Computed values

| Crystal | Space group | System | Theory | HSE06 adsorption energy of CO [eV] |
|---|---|---|---|---|
| NbTaO₄ (201̄) surface | P2₁/c | - | the study of adsorption in HSE06 (starting from r2SCAN's structures) | -0.68 |
| Ga5As3Te3 | Pmm2 | (010) surface | the study of adsorption in HSE06 (starting from r2SCAN's structures) | -0.29 |